Computed values

Task: estimate the HSE06 hybrid DFT result for La6ZnSe5 (C2/m).
Answer: computed band gap 0.00 eV

Q: What does HSE06 hybrid DFT give for KTlMo2O8 (P-3m1)?
A: The computed band gap is 4.69 eV.